Calculated properties

Y2VO5 (C2/c), Fe substituting for V, 1 in 4 / HSE06 / substitution energy 2.8 eV
K₃SeO₄F (I4/mcm, #140), Cl_F center, 1-in-4 replacement / r2SCAN+D3(BJ) (remark: doubtful: the cell isn't fully relaxed) / substitution energy 1.7 eV
ScIn₂Al₂N₅ (Imm2, #44), Cd_Al center, 1-in-10 replacement / HSE06 / substitution energy 5.6 eV
Hf2Pt (Fd-3m), Zr substituting for Hf (14-fold site), 1 in 16 / PBEsol / substitution energy 0.1 eV